First-principles data

[r²SCAN] monoclinic Nb6NiRu5 (space group C2/m): nearest neighbours (Nb–Ru) = 2.67 Å, nearest neighbours (Nb–Ni) = 2.68 Å
[r²SCAN] CaPdGa2Ge (space group Imm2): nearest neighbours (Ga–Ge) = 2.47 Å, nearest neighbours (Pd–Ga) = 2.54 Å, nearest neighbours (Ca–Ge) = 3.18 Å
[r²SCAN] tetragonal V4Ni15Cu (space group P4/mmm): nearest neighbours (V–Ni) = 2.39 Å, nearest neighbours (Ni–Ni) = 2.46 Å, nearest neighbours (Ni–Cu) = 2.49 Å
[r²SCAN] monoclinic Rb2KTmF6 (space group C2/m): nearest neighbours (Tm–F) = 2.13 Å, nearest neighbours (K–F) = 2.57 Å, nearest neighbours (Rb–F) = 2.79 Å
[r²SCAN] Nb3InB2 (space group P63/mmc): nearest neighbours (Nb–B) = 2.22 Å, nearest neighbours (Nb–In) = 3.05 Å
[r2SCAN+rVV10] triclinic C34H42Cl2N2 (space group P-1): nearest neighbours (H–N) = 1.02 Å, nearest neighbours (C–H) = 1.08 Å, nearest neighbours (C–C) = 1.39 Å, nearest neighbours (C–N) = 1.46 Å, nearest neighbours (C–Cl) = 1.74 Å
[r²SCAN] monoclinic Ba6Pd3Au (space group P2_1/m): nearest neighbours (Ba–Pd) = 3.13 Å, nearest neighbours (Ba–Au) = 3.39 Å
[r²SCAN] orthorhombic La3Au3Si2 (space group Cmcm): nearest neighbours (Au–Si) = 2.52 Å, nearest neighbours (La–Au) = 3.08 Å, nearest neighbours (La–Si) = 3.21 Å
[r2SCAN+rVV10] RbPtPaSe3 (space group Cmcm): nearest neighbours (Pt–Se) = 2.53 Å, nearest neighbours (Pa–Se) = 2.80 Å, nearest neighbours (Rb–Se) = 3.39 Å
[r2SCAN+rVV10] Ba2AuBi3 (space group Pmm2): nearest neighbours (Au–Bi) = 2.79 Å, nearest neighbours (Bi–Bi) = 3.13 Å, nearest neighbours (Ba–Bi) = 3.66 Å
[r2SCAN+U] orthorhombic Ba2FeInO5 (space group Cmc2_1): nearest neighbours (Fe–O) = 1.83 Å, nearest neighbours (In–O) = 2.09 Å, nearest neighbours (Ba–O) = 2.67 Å
[r²SCAN] tetragonal TaFePd6 (space group P4/mmm): nearest neighbours (Pd–Pd) = 2.75 Å, nearest neighbours (Ta–Pd) = 2.75 Å, nearest neighbours (Fe–Pd) = 2.76 Å